Calculated properties

crystal & space group & case & method & result \\
\hline
anti-ReO3 Cu3N(210) slab & - & top layer Cu, then Cu2N, from the bulk band edges & r2SCAN & ionisation energy 4.83 eV \\
CuZr3Y3Te2(11-20) slab & P-62m & top layer Zr, then 2 Y and CuTe2 and, on the other side, top layer Y, then 2 Zr & r2SCAN & surface energy γ̄ (mean of top and bottom surfaces) 1.07 J m⁻²; average isotropic surface stress (positive = tensile) 0.3 N/m \\